gaseous MoMe(CO)2, name: dicarbonyl(methyl)molybdenum; binary-encounter-Bethe (BEB) theory on G0W0 levels//ωB97X-D3(BJ) (remark: not checked against measurements); total electron-impact ionization cross section at 8 eV 0.102 Å²; total electron-impact ionization cross section at 10 eV 0.978 Å²; total electron-impact ionization cross section at 12 eV 2.07 Å²; total electron-impact ionization cross section at 15 eV 3.72 Å²; total electron-impact ionization cross section at 20 eV 7.23 Å²; total electron-impact ionization cross section at 30 eV 12.0 Å²